Calculated properties

| compound | space group | case | theory | remark | result |
|---|---|---|---|---|---|
| hexagonal RuTiGe | P6_3/mmc | - | SCAN+rVV10 | doubtful | electronic density of states near the Fermi level (within about 0.2 eV) 0.558 states/eV per atom |
| NbNi6Si | P-6m2 | on the lattice of NbNi6Ga | r2SCAN+rVV10 | - | electronic density of states near the Fermi level (within about 0.2 eV) 0.407 states/eV per atom |
| rhombohedral La2PTe | R-3m | on the lattice of La2AsTe | r2SCAN+SOC | - | electronic density of states near the Fermi level (within about 0.2 eV) 0.461 states/eV per atom; average Fermi velocity 4.942 10⁵ m/s |
| rhombohedral Mo2VHf2 | R-3m | +1.2% uniaxial strain along [11-20] | r2SCAN+rVV10 | - | electronic density of states near the Fermi level (within about 0.2 eV) 1.024 states/eV per atom |
| Sn7C | P-43m | +4.5% shear strain between [001] and [110] | optB88-vdW | - | electronic density of states near the Fermi level (within about 0.2 eV) 0.402 states/eV per atom; elastic strain energy 3.487 meV per atom; tangential stress 0.791 GPa |
| trigonal Pt2Se3Te | P3m1 | at 2 GPa | r2SCAN+D3(BJ) | - | electronic density of states near the Fermi level (within about 0.2 eV) 0.271 states/eV per atom |
| cubic GaFe | Pm-3m | on the lattice of FeAl | LDA | - | electronic density of states near the Fermi level (within about 0.2 eV) 1.110 states/eV per atom; average Fermi velocity 2.996 10⁵ m/s; DOS spin polarization near EF -68.18 %; highest spin moment of any atom 0.641 μ_B |
| tetragonal Mg2Pt2La | P4/mmm | - | PBEsol+SOC | - | electronic density of states near the Fermi level (within about 0.2 eV) 0.524 states/eV per atom |
| cubic IrWTa2 | Fm-3m | - | PBEsol | - | electronic density of states near the Fermi level (within about 0.2 eV) 0.692 states/eV per atom; average Fermi velocity 4.624 10⁵ m/s; Hill shear modulus 115.5 GPa; Hill Young's modulus EH 304.5 GPa; c11 414.8 GPa; c12 212.5 GPa |
| rhombohedral Pd5Ge | R32 | on the lattice of Pd5Sn | HSE06 | - | electronic density of states near the Fermi level (within about 0.2 eV) 0.505 states/eV per atom |
| A15 PtTi3 | - | - | MS2 | - | electronic density of states near the Fermi level (within about 0.2 eV) 1.219 states/eV per atom |
| monoclinic Zr4CN3 | Pm | on the lattice of Nb4CN3 | HISS+SOC | - | electronic density of states near the Fermi level (within about 0.2 eV) 0.265 states/eV per atom |